DFT results

## Nb2Cr3Ir (space group P63/mmc)
DFT-r2SCAN results
electrons per atom (filled shells, Nb 4d): 4.2
band centre from the Fermi level (filled shells, Nb 4d): -2.30 eV
electrons per atom (filled shells, Cr 3d): 5.1
band centre from the Fermi level (filled shells, Cr 3d): -2.17 eV
electrons per atom (filled shells, Ir 5d): 7.8
band centre from the Fermi level (filled shells, Ir 5d): -3.84 eV